DFT results

Compound & Theory & Remark & Result \\
\hline
AuSb/amorphous ZrO2 & DFT (r2SCAN) & a learned potential made the glass & vacuum work function of the separated metal slab 4.602 eV; rigid work of separation 0.299 J/m2 \\
bilayer VC4O4F(H2O)2 & r2SCAN+rVV10 & this method failed a lab check: normal stiffness & out-of-plane interlayer force constant per unit area 114.8 GPa/nm \\
Fm-3m NiSi2(111) on P63/mmc MoSe2(0001) & r2SCAN+rVV10 & this method failed a lab check: work of separation & work of separation W_sep 0.39 J/m2 \\
MoN (10-10) [P63mc] contact to InGaN2 (100) [Pmc21] [wurtzite (11-20)] & r2SCAN+rVV10 with HSE06 band edges & this method failed a lab check: a barrier's change between two metals on one substrate & Schottky barrier Φ_n -0.37 eV; Schottky barrier Φ_p 1.97 eV \\